Calculated properties

We ran SevenNet-0 (machine-learned potential) on Ti2Rh2Co2ZnAl [P-4m2] and found that its lowest q = 0 optical phonon frequency ν_opt (minus sign if imaginary) is 47.77 cm-1.